Simulation summary

With r²SCAN, we obtain for Zr substituting for Ta in TiTaNb2N4 in P3m1 (1 in 4) a density of states within about 0.4 eV of the Fermi level of 0.306 states/eV per atom.
Calculations on the Si_Al defect in AlAg in P-6m2, #187 (under -0.8% of biaxial strain in the (0001) plane, 12.5% Si) with LDA yield a density of states within about 0.4 eV of the Fermi level of 0.269 states/eV per atom.
Calculations on W₃NbTa₂C₅ in P1, #1 with revPBE yield a density of states within about 0.4 eV of the Fermi level of 0.383 states/eV per atom.
Calculations on the P_N defect in rock-salt ZrN in Fm-3m, #225 (12.5% P) with PBE (remark: doubtful: the k-mesh, or the interpolation on it, may be too coarse) yield a density of states within about 0.4 eV of the Fermi level of 0.326 states/eV per atom.
With rev-vdW-DF2, we obtain for the Au_Li defect in AlLi in I4₁/amd, #141 (under -0.75% of biaxial strain in the (001) plane, 1 in 16) a density of states within about 0.4 eV of the Fermi level of 0.171 states/eV per atom.
Calculations on In₂SbBi in P4mm, #99 with optB88-vdW yield a density of states within about 0.4 eV of the Fermi level of 0.386 states/eV per atom.
Calculations on a freestanding sheet of GaCuO₂ with LDA yield a density of states within about 0.4 eV of the Fermi level of 0.286 states/eV per atom.
With PBE, we obtain for Li2Zn2GaSb in Pm a density of states within about 0.4 eV of the Fermi level of 0.186 states/eV per atom.
Calculations on InMg₄Sb in R-3m, #166 with PBEsol yield a density of states within about 0.4 eV of the Fermi level of 0.226 states/eV per atom.
Calculations on Zr₂Hf₄C₃N₃ in Cm, #8 with r²SCAN yield a density of states within about 0.4 eV of the Fermi level of 0.215 states/eV per atom.
With PBE, we obtain for Nb₃Hf₃C₅ in Cm, #8 a density of states within about 0.4 eV of the Fermi level of 0.295 states/eV per atom.
With LDA, we obtain for the Na_Ag defect in silver subfluoride (Ag₂F) in P-3m1, #164 (25% Na) a density of states within about 0.4 eV of the Fermi level of 0.113 states/eV per atom.